transition-state theory on r2SCAN+rVV10 predicts that a single Sb adatom on clean AlN(10-10) (remark: this method missed its lab check on barriers) has a jump rate per path along the easiest diffusion direction at 25 °C of 18 s⁻¹, a jump rate per path along the easiest diffusion direction at 100 °C of 3100 s⁻¹, a jump rate per path along the easiest diffusion direction at 250 °C of 1.1e+06 s⁻¹ and a jump rate per path along the easiest diffusion direction at 400 °C of 2.8e+07 s⁻¹. optB88-vdW//rev-vdW-DF2 predicts that adsorbed HCl on θ-CuAl2(101) with mixed Al/Cu termination (remark: the same calculation in rev-vdW-DF2 missed its lab check) has an adsorption energy E_ads (negative = bound) of -0.28 eV. r2SCAN+rVV10 gives Ru(EtCp)2 adsorbed on GaN(0001), with NH2 on three in four of the top Ga atoms and NH3 on the rest (molecular adsorption, coverage 0.95 nm⁻²) (remark: the slab has an unscreened polarization field) a net charge of the adsorbed species by Bader partitioning of -0.03 e and an adsorption-induced change in vacuum level, ΔE_vac of 0.03 eV. r2SCAN meta-GGA predicts that Nb3B4 (#71) (remark: not checked against measurements) has an aa component of the squared intraband plasma frequency, (ħω_p,aa)² of 39.9 eV², a b-axis Drude plasma energy squared of 32.5 eV² and a (ħω_p,c)² of 29.5 eV². r2SCAN meta-GGA gives interstitial Rh (Rh_{i}) diffusion in zirconium boride (#191) (remark: not checked against measurements; may not be converged with the cell's size) a formation energy of the highest transition state for Rh migration, referenced to bulk Rh of 10.30 eV. PW6B95-D3(BJ)//ωB97X-D3(BJ) gives the protolytic elimination of HF from W(NH2)2F4 + NH3 to form W(NH2)3F3 in the gas phase (remark: the same calculation in ωB97M-V missed its lab check on transition metals' reaction enthalpies) an enthalpy of reaction at 298 K of 44.0 kJ/mol. r2SCAN on HSE06 geometries predicts that F incorporated on the O sublattice complexed with Mg incorporated on the Al sublattice in corundum (aluminum(III) oxide) (charge -1, spin 1/2, about C1 symmetry, nucleus: O with 4 Al at 1.85 to 1.98 Å, 1.87 Å from the atom with the most spin) (remark: this charge is never the stable one) has an oxygen-17 quadrupole coupling constant (QCC) of 2.12 MHz and a spin density integrated over the atom's Voronoi cell of 0.060 electrons. B3LYP-D4/C-PCM gives aqueous Hf–N bond cleavage by HF and H3O⁺ in the Hf(OH)3-NHHf(OH)3 cluster model of an oxidized hafnium nitride surface (via initial addition of the incoming ligand to the metal, 1 M etchant as a preformed complex, 3 added explicit waters) (remark: this method missed its lab check; the metal has fewer neighbors than in many solids, so may react far more easily than its film; the metal may hold too few waters; ωB97M-V's barriers on metals are below measured ones; forms with a further bridge, which can be much lower, were left out) a Gibbs energy change at 25 °C on going from the structure at the foot of the ωB97M-V barrier to the one at its top of 71.8 kJ/mol. r2SCAN meta-GGA gives W on Si's site in 3C-SiC (F-43m) (net spin 0 μB at charge +2 and 1 μB at charge +1) (remark: such barriers missed their lab check, and real ones can be far lower) a Marcus barrier for conduction-band electron capture by the +2 charge state of 0.31 eV, a classical thermal barrier for hole capture from the 1D configuration-coordinate model, starting charge state +1 of 0.23 eV and a nonradiative hole capture barrier in the Marcus approximation, charge state +1 before capture of 0.23 eV. DFT (PBEsol) gives Ti diffusion along the Si-terminated 3C-SiC(111)/Cu(111) coincidence interface (lattices matched 13:9 by surface cells, in-plane rotation 13.9°, SiC lattice strained to fit by -1.4% and -1.4%) (remark: the same calculation in r2SCAN missed its lab check; an idealized interface) a migration energy of the substitutional titanium–copper vacancy complex along [-101] of 1.36 eV and a migration energy of the substitutional titanium–copper vacancy complex along [1-21] of 1.36 eV. HSE06 on r2SCAN geometries gives the recoil ejection of F from the surface of Si0.5Ge0.5(100)-(2×1), with one H on each dimer atom, then modified (H replaced by F: 6.5 per nm²) (kick along the outward normal to the F atom, which has 1 F-Si bond to the surface and is outermost, 1.22 nm² cell at 0 K) (remark: not checked against measurements) an unrelaxed removal energy of neutral F (all atoms fixed) of 6.54 eV. ωB97M-V/C-PCM//B3LYP-D4 predicts that the aqueous cleavage of the Si-O bond of SiF3-OSiH3 (a cluster model of SiO2) by water (helped by acetic acid) (3 further explicit waters, etchant at 1 mol/L, associative path) (remark: this method missed its lab check; the change with temperature is unreliable) has a decadic logarithm of the Eyring–Polanyi rate per bond in s⁻¹ at 80 °C with etchant at 1 mol dm⁻³ of 5.7. r2SCAN+rVV10 gives a free-standing (100) film of 7 cation layers cut from rock salt (Fm-3m) MgO (3×3 cell, bare, doped with 1 Ba for Mg per 79 Å² cell, dopants in the outermost cation layer) (remark: not checked against measurements) a mean bond-vector displacement upon doping in cation plane 7 from the face nearest the dopants of 0.00 angstrom. PBEsol on rescaled r2SCAN geometries predicts that interstitial P (P_{i}) diffusion in iridium monosilicide (#62) (in its equilibrium configuration P kicks out a host Si atom and occupies its site) (remark: not checked against measurements; the lowest interstitial has a host atom off its site, which may take a high barrier to reach; in the undisturbed crystal it would dissolve less, bind to vacancies more strongly and perhaps move faster; one hop wasn't confirmed by a DFT saddle, so a barrier may be higher) has an E_m in the (001) plane (w/o ZPE) of 1.46 eV and an activation energy for migration in the (001) plane including r2SCAN zero-point energy of 1.45 eV. r2SCAN-D4//ωB97X-D3(BJ) gives gaseous MgCp(iPr) (name: (cyclopentadienyl)(isopropyl)magnesium) (remark: not checked against measurements) a VIE of 7.70 eV and an adiabatic ionisation energy of 6.96 eV. r2SCAN meta-GGA predicts that cleavage through a sheet of Zn on Cu sites in the (100) plane of Cu (Fm-3m) (3.92 Zn per nm² or 1 per 4 primitive cells of the plane, neutral cell, cut between atomic planes 1.79 Å apart) (remark: not checked against measurements) has a W_sep(with Zn) − W_sep(pure) per Zn atom for rigid cleavage of -0.27 eV, a peak tensile stress in unrelaxed cleavage of 22.3 GPa and a relative change in cohesive strength (peak traction) vs. the pure crystal of -5.3 %. HSE06 hybrid DFT gives a threefold-coordinated Si defect (bonded to three Si) to which O is added, near the interface of HfSiO4 on (001)-oriented Si (at a depth of 0.6 Å in Si, measured from interface 2 between its lower (001) face and HfSiO4) (remark: one site in one model; the passivant also bonds to other atoms) a total spin magnetization in charge state -1 of 0.00 μB, a nearest-neighbour distance of the O atom (O–Si), q = -1 of 1.633 angstrom and an IAO charge of the O atom, charge state -1 of -0.90 e. RPBE ΔSCF on r2SCAN+rVV10 geometries gives a Ti atom (in Cl3Ti; bonded to 3 Cl, and to 3 O of the surface) of the adsorbed product of the step O-H* + TiCl4 → O-TiCl3* + HCl on TiN(111) with a mixed O/OH termination (O:OH = 2:1) filling all sites of the next N layer (at a coverage of 1.08/nm²) (remark: not checked against measurements; an idealized termination; the product may have lower forms; less sure for a transition metal in a compound) a XPS chemical shift of Ti 2p3/2 vs. Ti bonded to 4 Cl in TiCl4(g) (adsorbate-free surface work function added) of -5.23 eV. BEEF-vdW on rescaled rev-vdW-DF2 geometries gives outward N diffusion at Mo(100) (5.0 N/nm² adlayer (4 per cell), initial state: weakest-bound atom at its most stable site up to 2.15 Å deep, final state: at its most stable surface site, others adsorbed throughout) (remark: not checked against measurements) a ZPE-uncorrected overall barrier of 0.08 eV. HSE06-D3(BJ)//r2SCAN+rVV10 gives the reaction O-H* + O-Fe(C5H5)* → (O)2Fe* + CpH (later ligand exchange; following O-H* + FeCp2 → O-Fe(C5H5)* + CpH; the grafted Fe is bonded to one O and one OH of the surface) on amorphous SiO2 with 4.1 OH/nm² (surface cell area 1.45 nm²) (remark: not checked against measurements; may be largely strain; one patch of a glass that a learned potential made; the path was followed in a higher electronic state) a desorption energy E_des (gaseous product) of 1.26 eV. RPBE//rev-vdW-DF2 gives Al(CH3)2Cl* → Al(CH3)Cl* + CH3* on CO-precovered (6.6 nm⁻²) Al/Co-terminated CoAl(110) (0.91 nm² surface supercell) (remark: the saddle has no imaginary mode on a rigid slab; the layer rearranges into a higher form than its reference, and a lower one may exist; the reactant is unbound in this method, so this means little) an E_TS − E_IS, with the adsorbed reactant as initial state of 0.87 eV. ωB97X-D3(BJ) predicts that the gas-phase reaction MoH2Cp2 + Si(OOH)(OSiH3)3 → MoH(OOSi(OSiH3)3)Cp2 + H2 (second reactant: a molecular model of a hydroperoxide; surface modeled: silica) (remark: another of the model's groups binds in the highest saddle, which may lie too low) has a ΔS‡ (298 K, 1 bar, singlet path, vs. separated reactants) of -207.9 J/(mol K) and a ZPE contribution to ΔH‡ relative to the separated reactants on the singlet surface of -9.4 kJ/mol. rev-vdW-DF2//r2SCAN+rVV10 gives the reconstructed C54 TiSi2(001) slab with 11.5 N per nm² adsorbed (surface unit cell of 1.57 nm²) (remark: a rebuilt layer, which a real surface needn't reach) an electronic work function of 4.71 eV and a work-function difference, modified minus unmodified surface of 0.12 eV. ωB97X-D3(BJ) predicts that a gas-phase HfCl4 + SiHCl → Hf(SiHCl2)Cl3 insertion intermediate (singlet spin state, has both the bonds the reaction breaks and those it forms, lies off the path) has a d(Hf–Cl) for the bond broken by the reaction of 2.62 angstrom, a Mayer bond order for the hafnium–chlorine bond that undergoes cleavage in the reaction of 0.44, a distance between the Hf and Si atoms that become bonded in the reaction of 2.99 angstrom, a Mayer bond order of the new Hf–Si bond made by the reaction of 0.21, a distance between the Si and Cl atoms that become bonded in the reaction of 2.23 angstrom and a Mayer bond order of the new Si–Cl bond made by the reaction of 0.83. LAK on r2SCAN geometries gives an In atom (bonded to 5 O at 2.08 to 2.17 Å) in non-crystalline In-Ga oxide of metal composition In:Ga = 3:1 (defect-free, melt-quenched sample 5) (remark: such values missed their lab check, which had only other elements; a learned potential made the glass) a C_Q(¹¹⁵In) of 142 MHz. G0W0@ωB97X-D3(BJ)//ωB97X-D3(BJ) predicts that gaseous ClO2F (name: fluorodioxochlorine) has a binding energy of occupied level 7, counted from the highest, with levels of like energy grouped of 18.9 eV and a binding energy of occupied level 8, counted from the highest, with levels of like energy grouped of 19.6 eV. r2SCAN meta-GGA gives an O atom (bonded to 1 In, 2 Ga and 1 Zn; 3.59 Å from the defect) at interstitial H (charge -1; as H on metal; nearest metals Ga at 1.7 Å, Zn at 1.7 Å, Zn at 2.7 Å, Ga at 3.3 Å and Ga at 3.3 Å) in a-InGaZnO4 (remark: such values missed their lab check; a learned potential made the glass; usually not the lowest form at this charge; includes a lasting rearrangement of the glass) a C_Q (e²qQ/h) of ¹⁷O of 2.73 MHz and an EFG asymmetry parameter η of 0.78. RPBE//rev-vdW-DF2 predicts that HfF3 adsorbed on the Hf/N-terminated HfN(100) surface (remark: the same calculation in rev-vdW-DF2 missed its lab check) has an adsorption energy E_ads (negative = bound) of -2.61 eV and an E_f [reference phases: Hf(s), HF(g), H2(g)] of -6.01 eV. PW6B95-D3(BJ)//ωB97X-D3(BJ) gives the gas-phase protolysis GeH4 + CH3CH(CH3)OH → GeH3OCH(CH3)2 + H2 an enthalpy of reaction at 298 K of -11.7 kJ/mol. HISS gives vanadium incorporated on the Ti sublattice in rutile titanium(IV) oxide (total magnetic moment 1 μB for q = 0 and 2 μB for q = -1) (remark: depends on the cell's size; such barriers missed their lab check, and real ones can be far lower) an electron capture barrier E_b (classical, CCD, initial charge state q = 0) of 0.04 eV and a Marcus barrier for conduction-band electron capture by the 0 charge state of 0.07 eV. r2SCAN + a Boltzmann size-effect model predicts that Nb5B6 (#65) (top-surface normal (110), J in the surface plane, J ⊥ [001], single crystal, p = 0, b > a setting) (remark: not checked against measurements; its bulk resistivity comes from a calculation that missed its lab check) has a ρ_film (5 nm, 295 K) of 22.8 μΩ-cm, a ρ_film (10 nm, 295 K) of 17.6 μΩ-cm and a ρ_film (20 nm, 295 K) of 14.8 μΩ-cm. HSE06 on r2SCAN geometries predicts that an O atom (bonded to 3 In; 3.12 Å from the defect) at an O vacancy with one H 3.7 Å away (charge -1; as H on metal; the missing O was bonded to 1 In and 2 Ga; the metals nearest to the vacant site are In at 1.5 Å, In at 2.0 Å, In at 2.4 Å, In at 3.3 Å and Ga at 3.3 Å) in non-crystalline In-Ga oxide of metal composition In:Ga = 1:1 (remark: such values missed their lab check; a learned potential made the glass; it may ionize in a larger cell; metals trap two of the electrons, and in HSE06 such forms are almost never as stable as charge +1) has a C_Q (e²qQ/h) of ¹⁷O of 6.25 MHz.